First-principles data

Lu2Ge3O9 (space group P213), compare: mixture | RPBE against the same mixture relaxed again | RPBE reaction energy for formation from the competing phases: -52 meV/atom
K5Li2Te2 (space group P4/nmm), compare: mixture | RPBE against the same mixture relaxed again | RPBE reaction energy for formation from the competing phases: 15 meV/atom
Mg6AgZn3 (space group P63mc), compare: mixture | RPBE against the same mixture relaxed again | RPBE reaction energy for formation from the competing phases: 32 meV/atom
Rb2NaBiF6 (space group P21/c), compare: mixture | RPBE against the same mixture relaxed again | RPBE reaction energy for formation from the competing phases: -18 meV/atom
Co2GaAs (space group Pmm2), compare: mixture | RPBE against the same mixture relaxed again | RPBE reaction energy for formation from the competing phases: -10 meV/atom
Y6Bi5Te7 (space group C222), compare: mixture | RPBE against the same mixture | RPBE reaction energy for formation from the competing phases: 41 meV/atom
ZrBe2 (space group P6/mmm), compare: mixture | RPBE against the same mixture relaxed again | RPBE reaction energy for formation from the competing phases: 18 meV/atom
LaNiC (space group P42/mmc), compare: mixture | RPBE against the same mixture relaxed again | RPBE reaction energy for formation from the competing phases: -2 meV/atom